Simulation summary

Q: What does transition-state theory on optB88-vdW//r2SCAN+rVV10 give for the reaction SiMe3(NHSiMe3) → hmds* + H* (by N-H scission; SiMe3(NHSiMe3) = hexamethyldisilazane) on bare Mo(110) surface (in-plane cell area 1.12 nm², pressure of the gas 10 Pa) (remark: r2SCAN+rVV10 missed its lab check on sticking probabilities; assumes that the H is carried off; with estimated vibrations)?
A: The log10 of the net rate per site in s⁻¹ at 150 °C, for this reaction in the absence of competing ones is 0.7, the log10 of the net rate per site in s⁻¹ at 250 °C, for this reaction in the absence of competing ones is 0.1, the log10 of the net rate per site in s⁻¹ at 350 °C, for this reaction in the absence of competing ones is -0.2 and the log10 of the net rate per site in s⁻¹ at 450 °C, for this reaction in the absence of competing ones is -0.4.

Q: What does r2SCAN + T-matrix and Boltzmann transport give for Ti on C's site in 4H-SiC [P63mc] (4H polytype, hexagonal (h) C site, charge +2, Ti relaxed off the site, like an interstitial beside a vacancy, no free-carrier scattering, 1e20 defects/cm³, averaged over directions) (remark: this method missed its lab check on dopants that give free carriers; the defect's scattering is probably a little low)?
A: The relative decrease in lattice thermal conductivity κL at room temperature is 63 % and the 300 K thermal resistivity rise due to defects is 4.0 m K/kW.

Q: What does PBEsol on HSE06 geometries give for a substitutional carbon impurity at the oxygen site (C_O) in HfZrO₄ (HZO) [Pc] (polar orthorhombic phase, Hf and Zr in alternate (001) planes, charge +1, spin 1/2, on the O site with 2 Hf and 2 Zr at a mean 2.19 Å, about C1 symmetry, nucleus: Hf with 6 O at 2.02 to 2.36 Å and 1 C at 2.53 Å, 2.53 Å from the atom with the most spin) (remark: this charge is never the stable one)?
A: The Voronoi spin population of the atom is 0.040 electrons.

Q: What does r2SCAN + Boltzmann transport with a constant mean free path give for WC-type tantalum mononitride (r²SCAN geometry) (remark: this method missed its lab check; its Fermi surface is small, so slight doping could change this greatly)?
A: The initial slope dρ_H/dB of the ordinary Hall resistivity for B ∥ a at 295 K (negative if electron-like) is 130 ×10⁻¹⁰ m³/C, the 295 K low-field ordinary Hall coefficient (B along c, electrons negative, holes positive) is 110 ×10⁻¹⁰ m³/C and the direction-averaged ordinary low-field Hall coefficient RH at 295 K (negative for electrons) is 123 ×10⁻¹⁰ m³/C.

Q: What does GGA-PBEsol give for rutile TiO₂ with 2 Ti replaced by Al and 1 oxygen vacancy in a supercell of 16 formula units (lowest arrangement found, (110) film strained 50% of the way to the lattice of IrO2, space group Cm, the ideal rutile cell's axes a ≤ b, single domain at 0 K and fixed strain) (remark: the same calculation in r2SCAN+rVV10 missed its lab check; the rutile cell can't hold a distortion that may lower it; for one orientation of the dopants; the cell is polar, so this may be a frozen ferroelectric's response; undoped rutile TiO2 comes out much too soft)?
A: The avg. static dielectric constant κ is 77.1, the zero-frequency dielectric constant for E ⊥ film plane is 66.5, the static dielectric constant along a is 73.0, the static dielectric tensor component εbb is 73.0 and the εc(0) is 85.2.

Q: What does r2SCAN+rVV10 give for GeCl₄ adsorbed on the hydroxylated monoclinic HfO₂ (1̄11) surface (2.3 terminal OH/nm² and 2.3 bridging OH/nm²) (molecular adsorption, coverage 0.76 nm⁻²) (remark: at best metastable, as a reacted form is lower in r2SCAN+rVV10)?
A: The shortest bond from adsorbate Cl to surface Hf is 2.54 Å, the shortest bond from adsorbate Ge to surface O is 1.91 Å, the d_min(H···Cl) for O-H···Cl hydrogen bonds donated by the surface is 2.06 Å and the largest change in d(Ge–Cl) from the free to the adsorbed molecule is 0.302 Å.

Task: estimate the DD-RSH-CAM result for C on As's site in monoclinic As2Se3 [P21/c] (on the 4e site with 3 Se neighbours at a mean 2.42 Å) (remark: this method missed its lab check).
Answer: maximum stable charge state 1 e and lowest stable net charge -1 e

Task: estimate the RPBE on r2SCAN geometries result for vacancy-mediated cobalt diffusion in NiSi (nickel monosilicide) [Pnma] (replacing nickel, paired with a nickel vacancy, b the shortest and c the longest axis) (remark: the same calculation in r2SCAN missed its lab check).
Answer: diffusion activation energy at constant vacancy concentration 2.41 eV